First-principles data

* surface reaction cyclo[CH<sub>2</sub>CHCHCHCH<sub>2</sub>CHCHCH]* → cyclo[CH<sub>2</sub>CHCHCHCHCHCHCH]* + H* on a θ-CuAl<sub>2</sub>(001) surface terminated by Al: RPBE//rev-vdW-DF2 (remark: not checked against measurements) energy of reaction with all species adsorbed separately 0.49 eV
* bare (0001) surface of α-Al<sub>2</sub>O<sub>3</sub>, C atom (bonded to H, C and S; C-C 1.36 Å, C-S 1.71 Å) of intact adsorbed thiophene, θ = 0.73 nm⁻²: r2SCAN on r2SCAN+rVV10 geometries initial-state Bader charge of C (no core hole) -0.28 e, QTAIM charge of C in the presence of the core hole, including the hole's charge -1.25 e, adsorbate's uptake of Bader electrons in response to core ionisation (overstates the charge transfer) 0.12
* GaN(0001)–Al<sub>2</sub>O<sub>3</sub> interface structure, O atom (bonded to 3 Al at 1.72 to 1.85 Å; 4.4 Å from the defect's centre; 5.1 Å into the amorphous Al2O3 from the interface at the Ga face (0001) of GaN) at an O vacancy (charge +2; 3.6 Å into the amorphous Al2O3 from the interface at the Ga face (0001) of GaN) in a stack: HSE06 ΔSCF (remark: atoms' shifts narrowly missed their lab check; one small model of the interface; the glass has partly ordered; includes a wider rearrangement of the stack) O 1s binding energy shift with respect to the same atom without the defect 0.93 eV
* Ge-H bond oxidation by aqueous HO<sub>2</sub>⁻ (SiGe cluster model GeH(SiH<sub>3</sub>)(OH)-H), with 3 extra water molecules treated explicitly, 1 mol L⁻¹ etchant, oxidation via a multistep mechanism: DLPNO-CCSD(T)/CBS//B3LYP-D4 plus ωB97M-V/SMD solvation (remark: this method missed its lab check; ωB97M-V's barriers for Ge and SiGe are far above those from measured etch rates) free energy of activation ΔG<sub>act</sub> (25 °C, max. rise from reactants or any prior minimum) 107.1 kJ mol⁻¹, log₁₀(k<sub>TST</sub>/s⁻¹) per bond (25 °C, [etchant] = 1 M) -6.0
* H-covered diamond(001)-2×1, reaction CH3(g) + H* → CH4(g) (abstraction by a radical) at a surface C atom, slab model with a 1.01 nm² lateral cell: rev-vdW-DF2//r2SCAN+rVV10 (remark: not checked against measurements) E<sub>ads</sub> before reaction (negative = bound) -0.12 eV, overall reaction energy, from separated reactants to separated products -0.14 eV, energy of reaction from isolated reactants to adsorbed products, before any product desorbs -0.28 eV, E<sub>des</sub> (product) 0.14 eV
* amorphous SiO<sub>2</sub> surface bearing 4.1 OH groups per nm², reaction O-H* + Hf(NMe2)4 → O-Hf(NMe2)3* + HNMe2 (Hf(NMe2)4 = tetrakis(dimethylamido)hafnium) at a full inhibitor layer of HCOOH (bound by HCOOH + OH* → CHO2* + H2O; 4.1 per nm²), less one molecule per cell,, lateral cell area 1.45 nm², under 10 Pa of gas: transition-state theory on optB88-vdW//r2SCAN+rVV10 (remark: not checked against measurements; from a constrained structure, not a true saddle; one patch of a glass that a learned potential made; the slab has a lower form; with estimated vibrations) Arrhenius activation energy referenced to the adsorbed state at 250 °C 0.02 eV, log10 of the first-order rate constant for reaction of the adsorbed species, in s⁻¹, at 250 °C 12.9, log10 of the back-reaction rate constant in s⁻¹ at 250 °C 3.0, log10 of the reaction probability at 250 °C 0.0
* non-crystalline In–Ga–Zn oxide with [In]:[Ga]:[Zn] = 5:1:6, O atom (bonded to 3 In and 1 Zn; 2.50 Å from the defect) at an O vacancy holding two H (charge 0; as two H on metals; the missing O was bonded to 1 In and 3 Zn; nearest metals Zn at 1.9 Å, Zn at 1.9 Å, In at 2.1 Å, Zn at 2.2 Å and In at 3.6 Å): LAK on r2SCAN geometries (remark: such values missed their lab check; a learned potential made the glass) ¹⁷O quadrupolar coupling constant C_Q -2.49 MHz
* TiSi<sub>2</sub> (titanium silicide) (space group Fddd, no. 70), interstitial nitrogen (N<sub>i</sub>) diffusion, a < b < c, along the fastest direction [010], p(N<sub>2</sub>) = 1 bar, assuming a dilute solution and no compound formation: r2SCAN + harmonic transition-state theory (remark: not checked against measurements) log10 permeability in atoms/(m·s) at 100 °C -3.4, log10 permeability in atoms/(m·s) at 400 °C 6.1, log10 permeability in atoms/(m·s) at 800 °C 10.6